Calculated properties

crystal; space group; system; method; remark; result; experiment
BN; -; sheet, +1.5% biaxial strain in its plane; PBEsol; -; conduction band minimum below the vacuum level 1.42 eV; -
Nb₂CN; Fd-3m; -; LDA (VWN); doubtful: it includes the strain energy of another functional's geometry; ΔE relative to the P4/mmm configuration -19.22 meV atom⁻¹; -
K2NiCl4; P4/mmm; -; r2SCAN; -; volume 28.5 Å^3/atom; -
CSi₃; P3m1; (0001) in-plane biaxial strain of -0.5%; r2SCAN+rVV10; -; density of states within about 0.2 eV of the Fermi energy 0.156 states/eV per atom; -
Li₂NaAs; Fm-3m; -; PBE; -; bulk modulus K 34 GPa; -
full-Heusler FeCo₂Ge; -; -; PBE; -; "avg. Fermi velocity vF 2.881 10⁵ m/s; largest atomic spin magnetic moment 2.859 Bohr magnetons; intraband plasma frequency ωp (isotropic average) 5.741 eV; orientation-averaged ρλ product 9.916 10⁻¹⁶ Ω m²"; -
Mn2P; P-62m; spins ferromagnetic; PBE; -; "density of states within about 0.2 eV of the Fermi energy 0.876 states/eV per atom; spin polarization near the Fermi level 48.65 %; largest atomic spin magnetic moment 2.642 Bohr magnetons"; Mn2P (hexagonal, P-62m): ordered moment = 1.68 μB (for Mn, 4.2 K, Mn II site)
LaGaIn₂O₆; R3; -; PBE; -; bulk modulus K 133 GPa; -
HfSi2; Immm; -; PBE+SOC; -; "density of states within about 0.2 eV of the Fermi energy 0.569 states/eV per atom; avg. Fermi velocity vF 5.547 10⁵ m/s"; -
Sr₃P₂As₄Cl₄; P3m1; -; rev-vdW-DF2; -; "ρ 3.856 g/cc; mean distance to the closest neighbouring atom 2.559 angstrom; lattice constant a 6.213 angstrom; lattice constant c 9.872 angstrom; average distance from the Sr site to its first coordination shell 2.999 angstrom"; -
wurtz-stannite Li₂CdSnS₄; -; (010) in-plane biaxial strain of +3%; PBE; -; electron band mass 0.26 mₑ; -
TiPtSi₂; Pmmm; -; LDA; doubtful: it includes the strain energy of another functional's geometry; ΔEf -0.64 eV atom⁻¹; -
CsCl-type TiAl; -; -; PET-OMat-S (machine-learned potential); -; volume 16.1 Å^3/atom; -
ZrHf4N5; I4/m; -; MACE-MPA-0 (machine-learned potential); -; bulk modulus K 275 GPa; -
YNbCS; R3m; under an applied pressure of 1.5 GPa; r2SCAN; -; "lattice constant a 3.446 angstrom; lattice constant c 18.39 angstrom; ρ 5.951 g/cc; mean distance to the closest neighbouring atom 2.384 angstrom; shortest S–neighbor distance in the first coordination shell 2.610 angstrom; largest S–ligand distance in the first coordination shell 2.814 angstrom"; -
Mo₂SSe₃; P-3m1; (0001) in-plane biaxial strain of +0.75%; GFN1-xTB (tight binding); doubtful: it relaxed to a cell whose proportions differ from the given one's by over 8%; volume 19.9 Å^3/atom; -